Computed values

## monoclinic HfO2 [P21/c], S on O's site next to Y on Hf's site, charge +3, on the O site with 3 Hf at 2.04 to 2.14 Å
r²SCAN results
remark: such values missed their lab check
O 1s initial-state CLS (binding-energy scale, perfect-crystal reference) of one atom at a distance of 1.7 Å from the defect centre: 2.27 eV
O 1s initial-state CLS (binding-energy scale, perfect-crystal reference) of one atom at a distance of 2.2 Å from the defect centre: 0.66 eV
O 1s initial-state CLS (binding-energy scale, perfect-crystal reference) of one atom at a distance of 2.4 Å from the defect centre: 0.57 eV
O 1s BE shift vs. the defect-free crystal in the initial-state approximation (single atom 3.1 Å from the defect centre, 3rd highest in value of 3 environments at this distance): 0.45 eV
initial-state O 1s core-level binding energy shift relative to the pristine crystal for an atom 3.1 Å from the defect center (2nd highest value among 3 inequivalent site types at that distance): 1.47 eV
initial-state O 1s core-level binding-energy shift relative to the perfect crystal (single atom 3.1 Å from the defect center, highest value among 3 inequivalent sites at that distance): 2.99 eV

## P_Si at the coincidence-site-lattice interface between Si-terminated CoSi$_2$(111) and N-terminated wurtzite AlN(000$\bar{1}$), optimal segregation site, A = 1.10 nm² per solute, coincidence lattice of 9:13 surface meshes, azimuthal rotation 13.9°, AlN strained by 0.7% and 0.7%
r²SCAN results
remark: an idealized interface, with no sites tried inside the AlN
d$_{min}$(P-Co) at the P solute: 2.14 Å
d$_{min}$(P-Si) at the P solute: 2.31 Å
Bader charge of solute P: -0.74 e
atomic volume of the P solute (Voronoi): 13.2 Å³